DFT results

*MoO₂F → *MoO₂ + *F over Mo(111) | RPBE//rev-vdW-DF2 (remark: the saddle has no imaginary mode on a rigid slab) | activation barrier from the adsorbed reactant: 0.18 eV